Q: What does RPBE give for diffusion of the Ru self-interstitial along the Σ9 (221)[1-10] symmetric tilt grain boundary in CsCl-type RuAl (remark: not checked against measurements; may depend on the cell's width)?
A: The migration barrier (along [11-4]) is 2.63 eV, the migration barrier in the easiest direction minus the bulk's is 0.23 eV and the migration barrier in the easiest direction minus the bulk's, plus the segregation energy is -3.66 eV.

Q: What does optB86b-vdW on r²SCAN geometries give for dissolved Si in Ta2N (P-31m) (rich limits set by the pure elements or spontaneous vacancies, ignoring other compounds) (remark: the same calculation in r2SCAN missed its lab check)?
A: The equilibrium activation energy of diffusion by Ta vacancies, from its most stable site (Ta-rich) is 5.82 eV and the equilibrium activation energy of diffusion by Ta vacancies, from its most stable site (N-rich) is 3.51 eV.

Q: What does ωB97M-V with measured sublimation enthalpies give for the reaction Ir(CH2CHCH2)3(g) + 3/2 chd(g) → Ir(s) + 3/2 C6H6(g) + 3 CH3CHCH2(g) (chd: 1,3-cyclohexadiene) (remark: this method missed its lab check)?
A: The reaction enthalpy at 298 K is -2.44 eV.

Task: estimate the r²SCAN+rVV10 result for SnCl4 adsorbed on clean Si(100)-p(2×2) with buckled dimers (supercell area of 1.18 nm²) (remark: a lower, reacted state exists).
Answer: change in the cell's dipole moment on adsorption (positive if its positive end points outward) 0.11 e Å, zero-point correction to the adsorption energy 0.00 eV and harmonic entropy of adsorption (250 °C, 1 bar) -147 J/(mol K)

Task: estimate the RPBE on rescaled r²SCAN geometries result for the Cl-F complex formed by replacing two Cu atoms with one Cl and one F in Cu (Fm-3m) (separated by 2.83 Å, their lattice sites by 3.57 Å, 4 host atoms adjacent to both, 108-site supercell) (remark: the same calculation in r2SCAN missed its lab check on indium's pairs in Cu and Ag).
Answer: binding energy (positive if they attract) 0.339 eV

Q: What does transition-state theory on r²SCAN+rVV10 give for the reaction Ge2H6 → GeH3* + GeH3* on clean Ge(100)-p(2×2) with buckled dimers (supercell area 1.28 nm², p<sub>gas</sub> = 10 Pa) (remark: this method missed its lab check on sticking probabilities; a lower path may exist; with estimated vibrations)?
A: The log10 of the prefactor of the reaction from the adsorbed state in s⁻¹ (250 °C) is 14.2 and the log10 of the rate constant of the reaction from the adsorbed state in s⁻¹ (250 °C) is 5.3.

Task: estimate the DFT (r2SCAN) result for an O atom (bonded to 2 In and 1 Zn; 3.63 Å from the defect) at an O vacancy (charge +2; the missing O was bonded to 2 Ga and 3 Zn; nearest metals Zn at 2.1 Å, Ga at 2.2 Å, Zn at 2.4 Å, Zn at 2.4 Å and Ga at 2.8 Å) in amorphous InGaZnO4 of low density (5.53 g/cm³) (remark: such values missed their lab check; a learned potential made the glass; includes a lasting rearrangement of the glass).
Answer: quadrupole coupling C_Q of ¹⁷O 4.89 MHz and field-gradient asymmetry η 0.42

Q: What does HSE06-D3(BJ)//r²SCAN+rVV10 with a CCSD(T) cluster correction give for the reaction O-H* + SiH3(NiPr2) → O-SiH2(NiPr2)* + H2 (first ligand exchange) on a-SiO<sub>2</sub> (4.1 OH/nm²) (simulation cell of area 1.45 nm²) (remark: not checked against measurements; one patch of a glass that a learned potential made)?
A: The adsorption energy before reaction (negative if bound) is -0.94 eV, the reaction energy (from the separated reactants to the separated products) is -1.78 eV and the reaction energy (from the separated reactants to the adsorbed products, before desorption) is -1.55 eV.

Task: estimate the PBE0-D3(BJ)/SMD//B3LYP-D4 result for the aqueous cleavage of the Si-N bond of Si(OSiH3)3-NHSiH3 (a cluster model of silicon oxynitride) by water (3 further explicit waters, in pure water, associative path) (remark: this method missed its lab check).
Answer: Gibbs energy of the fourth transition state relative to the separated reactants (Si-N breaks, 25 °C) 29.8 kJ/mol and Gibbs energy of the product complex relative to the separated reactants (25 °C) -6.2 kJ/mol

Q: What does r²SCAN ΔSCF on r²SCAN+rVV10 geometries give for a C atom (bonded to 3 H and C; one of 2 alike) of intact adsorbed 3-hexyne on Ru(0001) with a quarter monolayer of atomic oxygen adsorbed at hcp hollows in a (2×2) arrangement (adsorbate coverage of 0.99 per nm²) (remark: its lab check passed, but had no case like this)?
A: The core-level C 1s binding energy (from the Fermi level, calibrated to one measured line) is 284.36 eV.

Q: What does optB88-vdW//rev-vdW-DF2 give for the surface reaction CH<sub>2</sub>_ads → CH_ads + H_ads on single-crystal W(110) (remark: not checked against measurements)?
A: The reaction energy (each species adsorbed separately) is -0.86 eV.

Q: What does HSE06-D3(BJ)//r²SCAN+rVV10 give for the reaction O-H* + Ru(acac)2(CO)2 → O-Ru(acac)(CO)2* + Hacac (Ru(acac)2(CO)2 = bis(acetylacetonato)dicarbonylruthenium) on (0001) surface of β-Si<sub>3</sub>N<sub>4</sub> with 6.0 OH and 6.0 NH groups per square nanometre (supercell area of 1.50 nm²) (remark: r2SCAN+rVV10 missed its lab check on barriers; the saddle may be that of another motion; the slab has a lower form)?
A: The activation barrier (from the adsorbed state) is 1.07 eV and the transition-state energy (relative to the separated reactants) is 0.13 eV.

Q: What does PBEsol ΔSCF on r²SCAN+rVV10 geometries give for a Zr atom (bonded to 4 O) of gaseous tetraethoxozirconium (Zr(OEt)4) (single molecule in vacuum) (remark: its lab check passed, but lacked some of these elements; less sure for a transition metal in a compound)?
A: The core-level Zr 3d5/2 binding-energy shift (relative to Zr bonded to 4 Cl in gaseous ZrCl4) is -2.56 eV.

Task: estimate the PBEsol on r²SCAN geometries result for Ru migration by the vacancy mechanism in NbN (P-6m2) (on Nb's site, paired with a vacancy of Nb) (remark: not checked against measurements).
Answer: solute-vacancy binding energy (positive if they attract) 1.05 eV

Q: What does ωB97M-V/SMD//B3LYP-D4 give for the splitting of SiF<sub>3</sub>-OSiH<sub>3</sub> (model cluster for SiO<sub>2</sub>) at its Si–O bond by aqueous HF with two etchant molecules taking part (microsolvated by 3 additional H2O, c(preassociated etchant) = 1 mol/L, associative path) (remark: this method missed its lab check)?
A: The Gibbs energy barrier at 25 °C (largest rise from the reactants or any minimum reached first) is 28.5 kJ/mol and the log10 of the Eyring rate per bond in s⁻¹ (25 °C, 1 mol/L of preassociated etchant) is 7.8.

Q: What does r²SCAN+rVV10 give for one He atom on free-standing monolayer h-BN with a ten-atom hole (two fused rings) whose 8 rim atoms each carry one H (at the top of the barrier to passing through, sides of the relaxed defect inequivalent, one called upper) (remark: within the noise)?
A: The imaginary wavenumber along the path with the sheet held still is 93 cm-1.